{"compound": "Sr3Zr2SnO9", "space_group": "P4/mmm, no. 123", "method": "rigid-ion Morse (force field)", "remark": "without LO-TO splitting", "highest-frequency Γ mode without LO–TO splitting [cm⁻¹]": 901}